Task: estimate the HSE06 on r²SCAN geometries result for an O atom (bonded to 2 Ga and 1 Zn; to 3 Ga and 1 Zn without the defect; 1.68 Å from the defect) at an O vacancy holding two H (charge +2; as one H on metal and a hydroxyl; the missing O was bonded to 2 In, 1 Ga and 1 Zn; nearest metals Zn at 2.0 Å, Ga at 2.1 Å, In at 2.5 Å, In at 2.9 Å and Ga at 3.2 Å) in non-crystalline In–Ga–Zn oxide with [In]:[Ga]:[Zn] = 1:2:1 (remark: such values missed their lab check; a learned potential made the glass).
Answer: quadrupole coupling C_Q of ¹⁷O 6.03 MHz

Q: What does PBEsol + Boltzmann transport with a constant mean free path give for cubic Zn2AuAg (Fm-3m, no. 225) (after r2SCAN structural relaxation) (remark: not checked against measurements)?
A: The transverse orbital magnetoresistance Δρ/ρ (averaged over three axes, with field times mean free path at 100 T nm) is 0.57 %, the transverse orbital magnetoresistance Δρ/ρ (averaged over three axes, with field times mean free path at 1000 T nm) is 20 %, the longitudinal orbital magnetoresistance Δρ/ρ (averaged over three axes, with field times mean free path at 100 T nm) is 0.25 % and the longitudinal orbital magnetoresistance Δρ/ρ (averaged over three axes, with field times mean free path at 1000 T nm) is 9.8 %.

Q: What does r²SCAN+rVV10 give for the reaction [C6H5N]H* + AlMe3 → [C6H5N]AlMe2* + CH4 (AlMe3 = trimethylaluminium) at a full inhibitor layer of aniline (bound by aniline + OH* → C6H6N* + H2O; 4.5 per nm²), less one molecule per cell, on amorphous Al2O3 surface with an OH density of 7.2 nm⁻² (lateral cell area: 1.11 nm²) (remark: not checked against measurements; one patch of a glass that a learned potential made; the slab has a lower form)?
A: The transition-state energy (relative to the separated reactants) is -0.03 eV, the activation barrier (from the adsorbed state) is 0.98 eV, the reaction energy (from the separated reactants to the adsorbed products) is -1.24 eV and the reaction energy (from the separated reactants to the separated products) is -1.25 eV.

Q: What does HSE06 give for a three-Ga-backed N dangling-bond trap near Si3N4 on polar-face GaN (0.8 Å into the GaN from interface 2, the N face, (000-1), of GaN against Si3N4, total charge +1, reaction: N-H + H on an anion → bare N + H2) (remark: one path at one site in one model; a lower spin state wasn't relaxed; not checked against measurements)?
A: The energy of the initial state relative to the neutral dangling bond alone, H2 in the gas and a hole at the valence edge of GaN is -6.08 eV.

Task: estimate the r²SCAN+rVV10 result for rs-GaN with 25 cation% Sc (fully relaxed, single Ga36Sc12N48 SQS).
Answer: volume per cation site 19.72 Å³

Task: estimate the LDA result for the Ruddlesden-Popper form of Sr4Ti3O10 ((001) film clamped to the lattice of SrRuO3, space group Cmce, the ideal Ruddlesden-Popper cell's axes a ≤ b) (remark: the same calculation in r2SCAN+rVV10 missed its lab check; functionals disagree on whether it's polar; its symmetry isn't settled; r2SCAN+rVV10 missed a lab check of how strain shifts anatase's soft mode).
Answer: soft-mode frequency along a 59 cm-1, soft-mode frequency along b 59 cm-1, soft-mode frequency along c 184 cm-1, soft-mode share of the ionic permittivity along a 0.36, soft-mode share of the ionic permittivity along b 0.36 and soft-mode share of the ionic permittivity along c 0.30

Task: estimate the PBEsol + transition-state theory with r²SCAN vibrations result for hexagonal tantalum disilicide (P6_222, no. 180) (stoichiometric composition) (remark: the same calculation in r2SCAN missed its lab check on diffusion in compounds; a lower path may exist).
Answer: Arrhenius activation energy at 300 °C of the net-transport (not tracer) diffusivity of Ta (along c) 5.57 eV, log10 of the net-transport (not tracer) diffusivity of Ta in cm²/s at 100 °C (along c) -75.8, log10 of the net-transport (not tracer) diffusivity of Ta in cm²/s at 300 °C (along c) -49.5 and log10 of the net-transport (not tracer) diffusivity of Ta in cm²/s at 400 °C (along c) -42.3

Q: What does r²SCAN with HSE06 band edges + a polaron self-interaction correction give for a substitutional Si impurity at the O site (SiO) in rutile titanium dioxide (P4_2/mnm, no. 136) (remark: a charge may not be stable; an unsure finite-size correction; the host's gap is unsure)?
A: The transition level above valence band (+6/+3) is 3.29 eV and the transition level below conduction band (+6/+3) is 0.09 eV.

Task: estimate the HSE06 on r²SCAN geometries result for an O atom (bonded to 1 In and 3 Zn; 3.55 Å from the defect) at interstitial H (charge +1; as a hydroxyl; nearest metals Zn at 2.4 Å, Zn at 2.4 Å, Zn at 2.6 Å, Zn at 2.7 Å and Zn at 2.7 Å) in amorphous In-Zn oxide (In:Zn = 1:5) (remark: such values missed their lab check; a learned potential made the glass).
Answer: quadrupole coupling C_Q of ¹⁷O 1.78 MHz

Task: estimate the LC-ωPBE-D3(BJ)/SMD//B3LYP-D4 result for the aqueous reaction Si(CH3)2(OCH2CH3)(CH2OC(O)(C(CH3)(=CH2))) + H2O → Si(OH)(CH3)2(CH2OC(O)(C(CH3)(=CH2))) + CH3CH2OH (in pure water, 1 M undissociated molecules, continuum solvation only) (remark: checked against only a few measurements).
Answer: Gibbs energy of reaction at 25 °C -10.0 kJ/mol

Task: estimate the rev-vdW-DF2//r²SCAN+rVV10 result for the reaction Hf(NMe2)4 → HfC8H24N4(H)* (in which the surface's O-H bond parts, with what it took from the surface in brackets; Hf(NMe2)4 = tetrakis(dimethylamido)hafnium) at a full inhibitor layer of (diethylamino)trimethylsilane (bound by SiMe3(NEt2) + H* → SiC3H9* + C4H11N; 2.5 per nm²), less one molecule per cell, on amorphous HfO2 surface with an OH density of 6.7 nm⁻² (lateral cell area: 1.19 nm²) (remark: not checked against measurements; one patch of a glass that a learned potential made).
Answer: transition-state energy (relative to the separated reactants) -0.51 eV, activation barrier (from the adsorbed state) 0.39 eV and shift of the transition-state energy by the inhibitor (inhibited less uninhibited surface, each at its best site) 1.36 eV

Q: What does HSE06 on r²SCAN geometries give for an O atom (bonded to 1 In and 2 Ga; 2.53 Å from the defect) at interstitial H (charge -1; as H on metal; nearest metals In at 1.7 Å, Ga at 2.9 Å, In at 3.0 Å, In at 3.4 Å and In at 3.4 Å) in non-crystalline In–Ga–Zn oxide with [In]:[Ga]:[Zn] = 3:1:2 (remark: such values missed their lab check; a learned potential made the glass; usually not the lowest form at this charge)?
A: The quadrupole coupling C_Q of ¹⁷O is 6.41 MHz.